r²SCAN+rVV10 predicts that CsK₂Au₃C₆ (cesium potassium gold carbide) (space group No. 12) (remark: doubtful: it includes the strain energy of another functional's geometry) has an energy of mixing from CsAuC2 and KAuC2 in the P4/mmm structure of 15.99 meV/atom.